Computed values

formula; space group; method; remark; formation enthalpy [eV atom⁻¹]
Ca2MgAsSb; Cmc21; PET-OMAD-S+D3(BJ) (machine-learned potential); -; -1.02
LiLaSn2; Cmcm; r²SCAN+SOC; doubtful: it includes the strain energy of another functional's geometry; -0.72
Ga4BaO7; #15; HSE06; doubtful: it includes the strain energy of another functional's geometry; -2.18
GaInAs2; #121; HSE06; -; -0.40